DFT results

CdHgSe2 in R-3m by hybrid DFT (HSE06) → formation energy from the elements -0.3 eV atom⁻¹
ScNbCN in No. 187, 2 + 2 superlattice by optPBE-vdW (remark: doubtful: it includes the strain energy of another functional's geometry) → formation energy from the elements -1.2 eV atom⁻¹
NbWFe₂Co₈ in No. 115, 2 + 2 superlattice by PET-OMat-S (machine-learned potential) → formation energy from the elements 0.0 eV atom⁻¹
AuIn₂ in No. 194 by SOGGA (remark: doubtful: it includes the strain energy of another functional's geometry) → formation energy from the elements -0.1 eV atom⁻¹; vs experimental value: AuIn2 (Fm-3m): formation enthalpy -18 kcal/mol, or -0.26 eV/atom (298.15 K)
LuScCu₂Si₂ in No. 187, 2 + 2 superlattice by SevenNet-0 (machine-learned potential) → formation energy from the elements -0.7 eV atom⁻¹
WMoAsPBr₂ in No. 156, 2 + 2 superlattice by r2SCAN+D3(BJ) → formation energy from the elements -0.2 eV atom⁻¹
Cu₄Ge₂Se₃S₃ in No. 25, 2 + 2 superlattice by TM (remark: doubtful: it includes the strain energy of another functional's geometry) → formation energy from the elements -0.2 eV atom⁻¹
SnAsSe3, sheet by DFT (r2SCAN) (remark: doubtful: it includes the strain energy of another functional's geometry) → formation energy from the elements -0.2 eV atom⁻¹
CrHfC₂ in No. 141 by DFT-LDA (remark: doubtful) → formation energy from the elements -0.2 eV atom⁻¹
NaLiTiCrSe4 in P2, 2 + 2 superlattice by DFT (r2SCAN) → formation energy from the elements -1.2 eV atom⁻¹
Ta₂Ni₃ in No. 129 by MACE-MPA-0 (machine-learned potential) → formation energy from the elements -0.3 eV atom⁻¹
SrMg₂Cu in No. 63 by DFT-LDA (remark: doubtful: it includes the strain energy of another functional's geometry) → formation energy from the elements -0.1 eV atom⁻¹
LuScMn₂Ru₂Si₄ in No. 21 by hybrid DFT (HSE06) (remark: doubtful: it includes the strain energy of another functional's geometry) → formation energy from the elements -0.7 eV atom⁻¹
YLuBi₂O₈ in No. 2, 2 + 2 superlattice by SevenNet-l3i5 (machine-learned potential) → formation energy from the elements -2.0 eV atom⁻¹
Ti8VMo in P4/m, 1 + 1 superlattice by PET-MAD-S 1.6 (machine-learned potential) → formation energy from the elements 0.0 eV atom⁻¹
La2Ni2SnSiN2 in P21/m, 2 + 2 superlattice by r2SCAN+rVV10 → formation energy from the elements -1.0 eV atom⁻¹
TiNi₅ in No. 65 by MACE-MPA-0 (machine-learned potential) → formation energy from the elements -0.3 eV atom⁻¹
CdPbZr₆ in No. 123, 1 + 1 superlattice by hybrid DFT (HSE06) (remark: doubtful: it includes the strain energy of another functional's geometry) → formation energy from the elements -0.1 eV atom⁻¹
Ti₂Nb₂MoCo₃ in No. 99, 2 + 2 superlattice by DFT (r2SCAN) (remark: doubtful: it includes the strain energy of another functional's geometry) → formation energy from the elements -0.2 eV atom⁻¹
MnAg₄ZnAl₂ in No. 123 by vdW-DF-cx (remark: doubtful: it includes the strain energy of another functional's geometry) → formation energy from the elements 0.0 eV atom⁻¹
SrNiS3 in P63/mmc by MACE-MPA-0 (machine-learned potential) → formation energy from the elements -0.9 eV atom⁻¹
MnFePt₂Ni₄ in No. 115, 1 + 1 superlattice by DFT (r2SCAN) → formation energy from the elements -0.3 eV atom⁻¹
Sc₂CoNiZn₂ in No. 51, 2 + 2 superlattice by MACE-MPA-0 (machine-learned potential) → formation energy from the elements -0.4 eV atom⁻¹
MgP2 in I4122 by DFT-LDA (remark: doubtful: it includes the strain energy of another functional's geometry) → formation energy from the elements -0.4 eV atom⁻¹
ZnHg₂TeSe₂ in No. 36 by SG4 → formation energy from the elements -0.3 eV atom⁻¹
LaRhBN in P4/nmm by rev-vdW-DF2 → formation energy from the elements -1.2 eV atom⁻¹
HfTiZr₂Ta₄Ge₄ in No. 99, 2 + 2 superlattice by DFT (PBEsol) → formation energy from the elements -0.6 eV atom⁻¹
AgGa3As2Se2 in P-4m2 by PET-MAD-S 1.6 (machine-learned potential) → formation energy from the elements -0.5 eV atom⁻¹
Fe₃Co₃Ni₂ in No. 13, 2 + 2 superlattice by DFT-LDA (remark: doubtful: it includes the strain energy of another functional's geometry) → formation energy from the elements 0.0 eV atom⁻¹
TiSiO₄ in No. 109 by DFT-LDA (remark: doubtful: it includes the strain energy of another functional's geometry) → formation energy from the elements -3.3 eV atom⁻¹
PdCu₃ in No. 139 by DFT (r2SCAN) → formation energy from the elements -0.1 eV atom⁻¹
Rh₃Sn in No. 221 by DFT (r2SCAN) → formation energy from the elements -0.2 eV atom⁻¹